When the band of the Si-O stretch of O bonded to C and Si (mixed with the O-C stretch of CH3 bonded to O; motion of the slab's own bonds; 8 modes per cell) on α-cristobalite SiO2(101) surface with 4.9 OCH3/nm² (1.6 nm² cell) is calculated with GGA-PBEsol (remark: not checked against measurements; less sure, as it couples to atoms that were held), the infrared intensity (per cell, field normal to the surface) is 190 km/mol.
We ran optB88-vdW on rev-vdW-DF2 geometries on an ordered monolayer of the alcohol C10H5F17O (R-OH → RO* + H*, R = 1H,1H,2H,2H-perfluorodecyl, H* on a surface anion) on bare anatase TiO2(101) slab (3.45 molecules per nm², 2 per cell) (remark: this kind of calculation missed its lab check; such changes were mostly too negative; protons moved, so the layer isn't quite the equation's product) and found that its change in work function on coating (the step in the vacuum level, with no band bending) is -0.84 eV.
We ran ωB97X-D3(BJ) on the transition state of the gas-phase protolysis Pt(CH3)2CpF + HF → Pt(CH3)CpF2 + CH4 (singlet path) and found that its H-C distance (forming bond) is 1.28 Å and its H-C Mayer bond order (forming bond) is 0.51.
When a bilayer of GaSe-type Ga2SSe (S-Ga-Ga-Se from the bottom) on GaSe in AbbA AbbA stacking (sites lettered from the bottom, anions in capitals, strained to a common lattice) is calculated with rev-vdW-DF2 (remark: not checked against measurements; sensitive to the choice of valence shells), the energy relative to AbbA BccB stacking is 68.71 meV per unit cell and the interlayer spacing between the facing atomic planes is 3.811 Å.
When the reaction Ni(cyclo[CCHCHCHCH])(Cp)* → Ni(Cp)* + cyclo[CCHCHCHCH]* on Al/Ni-terminated NiAl(110) is calculated with harmonic transition-state theory on rev-vdW-DF2 (remark: this method missed its lab check on barriers; an adsorbate's ring lies on the surface, and has nearly left its metal; the saddle has no imaginary mode on a rigid slab), the log10 of the forward rate constant in s⁻¹ (200 °C) is 7.6, the log10 of the forward rate constant in s⁻¹ (300 °C) is 8.5 and the log10 of the forward rate constant in s⁻¹ (400 °C) is 9.1.
We ran rev-vdW-DF2 on a van der Waals heterobilayer of ZnBr2 (CdI2 structure) on HfSe2, antiparallel, in AbC AcB stacking (sites lettered from the bottom, anions in capitals, strained to a common lattice) (remark: not checked against measurements) and found that its valence band maximum relative to the vacuum above is -5.566 eV and its conduction band minimum relative to the vacuum above is -5.050 eV.
We ran PBE0-D3(BJ) on r2SCAN+rVV10 geometries on the reaction B-N + H2S → B-SH + H-N of one molecule with one B-N bond in amorphous sp² network of BN (at one 1.48 Å bond picked for a low transition state and for a low product, with the attacked B bonded to 3 N, and the leaving N to 3 B at angles of 102° and 143° to the bond) (remark: the glass is a bond-switching model; the highest of 2 saddles) and found that its calculated gap of the cell at Γ (at the transition state) is 4.32 eV.
We ran ωB97M-V with measured sublimation enthalpies on solid tungsten formation via WBr5(g) + 5/2 H2O(g) → W(s) + 5/4 O2(g) + 5 HBr(g) (remark: this method missed its lab check) and found that its reaction enthalpy at 298 K is 5.99 eV.
We ran r2SCAN with semicore states on an In atom (bonded to 6 O at 2.04 to 2.58 Å) in amorphous In-Ga-Zn oxide (In:Ga:Zn = 1:4:1) (defect-free, quenched sample 7) (remark: such values missed their lab check, which had only other elements; a learned potential made the glass) and found that its quadrupole coupling C_Q of ¹¹⁵In is -230 MHz.
We ran r2SCAN+rVV10 on an N atom (bonded to 2 C and Si, and to Hf of the surface) of intact adsorbed SiMe2(NMe2)2 on bare monoclinic HfO2(001) (coverage 0.95 per nm²) (remark: the surface is metastable, as it has a lower form; a bond of the surface opens) and found that its shortest bond length N-C is 1.49 Å, its longest bond length N-C is 1.50 Å, its bond length N-Si is 1.84 Å, its bond length N-Hf (to the surface) is 2.32 Å and its height above the adsorbate-free surface's top heavy atom is 1.4 Å.
When a 4-atom Mg nanocluster on a single-layer 1T-HfS2 nanosheet (lowest heaped or upright form) is calculated with r2SCAN+rVV10, the shortest Mg-Mg distance within the cluster is 2.87 Å, the shortest distance to a surface S atom is 2.48 Å, the net Hirshfeld spin moment on the cluster is 0.7 μB and the adhesion energy against the free cluster frozen in this shape (positive if bound) is 4.56 eV.
We ran r²SCAN on an O vacancy (charge +1) in amorphous oxide of In and Ga in the atomic ratio 1:1 (remark: not checked against measurements; a learned potential made the glass; such forms are almost never the stable ones; some sites may ionize in a larger cell; some sites aren't minima in HSE06) and found that its standard deviation of the whole ESR pattern from In, Ga and H hyperfine splittings (mean over 27 sites) is 220.6 mT, its standard deviation of the whole ESR pattern from In, Ga and H hyperfine splittings (lowest of 27 sites) is 48.5 mT, its standard deviation of the whole ESR pattern from In, Ga and H hyperfine splittings (highest of 27 sites) is 784.3 mT and its scatter (1σ) of the standard deviation of the whole ESR pattern from In, Ga and H hyperfine splittings (over 27 sites) is 194.9 mT.
We ran RPBE on rescaled r2SCAN geometries on a free-standing 1.04 nm diameter [100] nanowire of TiSi2 (Cmcm) (21 atoms per repeat, as Ti7Si14) (remark: not checked against measurements) and found that its excess energy over the bulk crystal (0 K) is 0.558 eV/atom and its excess energy per nominal surface area (0 K) is 1.60 J/m².
When an added Ti atom (bonded to 5 O at 1.88 to 2.17 Å and 1 N at 2.05 Å; 2.1 Å into the amorphous HfO2 from the electrode's outer plane) at Ti on Hf's site (2.1 Å into the amorphous HfO2 from the electrode's outer plane) in a stack of amorphous HfO2 between TiN(001) electrodes is calculated with r²SCAN (remark: one small model of the interface; the stack has a lower, rebuilt form), the Bader charge of Ti (ground state) is 2.07 e and the gain of electrons on the atom with a core hole (in the bands within about 1 eV of the Fermi level) is 1.38.
We ran r²SCAN on Sb substituted at the Ta position in non-crystalline Ta50N32O18 (mean over sites) (remark: not checked against measurements; a learned potential made the glass) and found that its substitution energy (against bulk Sb and bulk Ta) is 3.07 eV.
We ran r²SCAN on a Ga atom (bonded to 4 O; 2.70 Å from the defect) at interstitial H (charge +1; as a hydroxyl; nearest metals Ga at 2.3 Å, In at 2.6 Å, In at 2.6 Å, Ga at 2.7 Å and Ga at 2.7 Å) in amorphous oxide of In and Ga in the atomic ratio 1:2 (remark: such values missed their lab check; a learned potential made the glass) and found that its quadrupole coupling C_Q of ⁷¹Ga is -14.1 MHz and its field-gradient asymmetry η is 0.69.
When Cu_Ni in cubic NiSi2 (nickel disilicide) (Fm-3m, #225) is calculated with r²SCAN (remark: not checked against measurements), the solution energy (against bulk Cu and bulk Ni) is 2.04 eV.
We ran HSE06 on r2SCAN+rVV10 geometries on layered hexagonal (held flat) GaN with Lu on 33.3% of the cation sites (clamped to the wurtzite phase's (0001) plane at +1% biaxial strain, one quasi-random Ga32Lu16N48 cell) (remark: not checked against measurements) and found that its energy relative to the wurtzite film is 312.9 meV per formula unit.
We ran RPBE on rescaled r2SCAN geometries on an additional O atom in a-Ti42Si8N50 (in one cell, at the most stable site, with nearby atoms Si 1.67, Ti 2.08, Ti 2.23 Å away, without zero-point energy) (remark: not checked against measurements; the glass itself settled at a site, which makes this unsure; a most stable site has a host atom moved to another place, and a lower one may have been missed; a learned potential made the glass) and found that its solution energy at the most stable site (per atom, from triplet O2 gas) is -4.37 eV.
We ran r2SCAN+rVV10 on perovskite KTaO3 with 6 Nb for Ta in 8 formula units (one quasi-random cell, stress-free, space group Cm) (remark: not checked against measurements; one mode may be slightly unstable) and found that its mean bond length of K is 2.824 Å, its shortest bond of K is 2.760 Å, its effective coordination number of K is 11.9, its largest displacement of K from its ideal site is 0.08 Å, its mean bond length of Nb is 1.972 Å and its shortest bond of Nb is 1.891 Å.
We ran HSE06 (partly with r2SCAN force constants) + T-matrix and Boltzmann transport on H_i in rutile germanium dioxide (charge +1, no free-carrier scattering, averaged over directions) (remark: the same calculation in r2SCAN missed its lab check on dopants that give free carriers; the defect's scattering is probably a little low) and found that its lattice thermal conductivity at 300 K (1e17 defects/cm³) is 52.5 W/(m K), its lattice thermal conductivity at 300 K (1e18 defects/cm³) is 52.4 W/(m K), its lattice thermal conductivity at 300 K (1e19 defects/cm³) is 52.0 W/(m K), its lattice thermal conductivity at 300 K (1e20 defects/cm³) is 48.4 W/(m K) and its lattice thermal conductivity at 300 K (1e21 defects/cm³) is 33.0 W/(m K).
When a Si dangling bond (backed by three Si, a centre of the Pb family) near the interface of SiO2 on (001)-oriented Si (0.9 Å into the Si from interface 1, total charge 0, reaction: Si• + H2 → Si-H + H) is calculated with RPBE + transition-state theory with a kT/h prefactor (remark: one path at one site in one model; the released atom ends up bonded, not free; the same calculation in HSE06 missed its lab check), the log10 of the zero-point-corrected forward rate per second (at 125 °C) is 9.5 and the log10 of the zero-point-corrected forward rate per second (at 400 °C) is 11.1.
We ran binary-encounter-Bethe (BEB) theory on G0W0 levels//ωB97X-D3(BJ) on gaseous CH2(SiH3)2 (name: 1,3-disilapropane) (remark: this method missed its lab check) and found that its peak total electron-impact ionization cross section is 11.9 Å².
When a C atom (in C2H3O2; bonded to 3 H and C) of reacted acetic acid (split into C2H3O2 (on Al) and H (on O)) on bare a-Al2O3 (coverage 0.90 per nm²) is calculated with PBEsol ΔSCF on r2SCAN+rVV10 geometries (remark: one small patch, and a learned potential made the glass; other products may be lower), the core-level C 1s binding energy (from the vacuum level of the adsorbate-free surface, calibrated to one measured line) is 290.99 eV.
We ran rev-vdW-DF2 on Ru(dmbd)(CO)3 adsorbed on Al-terminated RuAl(100) precovered with 6.2 CH3 per nm² (1.61 nm² cell, dmbd: 2,3-dimethylbutadiene) (remark: this method missed its lab check on clean surfaces) and found that its adsorption energy (negative if bound) is -0.64 eV.
When an In atom (neighbours O at 2.07, 2.11, 2.30, 2.30 and 2.55 Å; H at 1.76 Å; nearest metal In at 3.03 Å; 1.76 Å from the defect) at an O vacancy holding one H (charge -1; as H on metal; the missing O was bonded to 2 In and 1 Ga; nearest metals In at 1.6 Å, Ga at 1.8 Å, In at 2.2 Å, In at 3.5 Å and In at 3.5 Å) in amorphous In-Ga oxide (In:Ga = 2:1) is calculated with r²SCAN (remark: not checked against measurements; a learned potential made the glass; it may ionize in a larger cell; metals trap two of the electrons, and in HSE06 such forms are almost never as stable as charge +1; without the cell's charged background, about 0.2 eV higher per unit of positive charge; with the core hole its sign may differ), the initial-state In 1s binding-energy shift (relative to its element's mean in the defect-free film) is 0.20 eV and the initial-state In 1s binding-energy shift (relative to the same atom without the defect) is 0.56 eV.
When a Zn atom (bonded to 3 O; to 4 O without the defect; 1.54 Å from the defect) at an O vacancy with one H 2.2 Å away (charge -1; as H on metal; the missing O was bonded to 1 In and 3 Zn; the metals nearest to the vacant site are Zn at 1.5 Å, In at 1.9 Å, Zn at 2.4 Å, Zn at 2.5 Å and Zn at 3.7 Å) in amorphous In-Ga-Zn-O (In:Ga:Zn = 2:1:2) is calculated with r²SCAN (remark: not checked against measurements; a learned potential made the glass; metals trap two of the electrons, and in HSE06 such forms are almost never as stable as charge +1; without the cell's charged background, about 0.2 eV higher per unit of positive charge; with the core hole its sign may differ), the initial-state Zn 1s binding-energy shift (relative to its element's mean in the defect-free film) is 0.82 eV and the initial-state Zn 1s binding-energy shift (relative to the same atom without the defect) is 0.85 eV.
When an O atom (bonded to 2 In, 1 Ga and 1 Zn; 3.61 Å from the defect) at interstitial H (charge -1; as H on metal; nearest metals Ga at 1.6 Å, In at 2.9 Å, In at 3.1 Å, Zn at 3.2 Å and In at 3.3 Å) in amorphous In-Ga-Zn-O (In:Ga:Zn = 10:1:1) is calculated with r²SCAN (remark: such values missed their lab check; a learned potential made the glass; the structure isn't a minimum in HSE06; usually not the lowest form at this charge), the quadrupole coupling C_Q of ¹⁷O is 1.40 MHz and the field-gradient asymmetry η is 0.75.
We ran HSE06 on Be_C in 4H-silicon carbide (4H polytype, charge -1, spin 1/2, on the quasi-cubic site of C, about Cs symmetry, nucleus: Be with 4 Si at 1.97 to 2.02 Å, part of the defect and with the most spin) and found that its isotropic ⁹Be hyperfine coupling a is -5.95 MHz, its axial ⁹Be hyperfine coupling b (A∥ = a + 2b) is -5.57 MHz, its quadrupole coupling eQVzz/h of ⁹Be is 1.35 MHz, its field-gradient asymmetry η is 0.15, its net spin on the atom (in its Voronoi cell) is 0.315 electrons and its net s spin on the atom (in its PAW sphere) is 0.007 electrons.
We ran binary-encounter-Bethe (BEB) theory on Hartree-Fock orbitals with an ωB97M-V threshold on gaseous Sn(OH)4 (name: tetrahydroxotin) (remark: this method missed its lab check) and found that its peak total electron-impact ionization cross section is 9.73 Å².
When a normal As-As bond with 2 extra H atoms near the Al2O3/GaAs(001) interface with As termination (1.0 Å into the GaAs from interface 1, the upper As-terminated (001) face of GaAs against Al2O3) is calculated with HSE06 (remark: one site in one model; the passivant doesn't stay bonded at the defect; the defect moves or rebonds away from this site; its depth differs with its charge), the net spin moment (charge state +2) is 0.00 μB.
When the gas-phase dissociative ionization e⁻ + Sc(vinyl)3 → Sc(vinyl)2 + C2H3⁺ + 2 e⁻ is calculated with PBE0-D3(BJ)//ωB97X-D3(BJ) (remark: not checked against measurements), the thermochemical threshold energy at 0 K is 12.17 eV.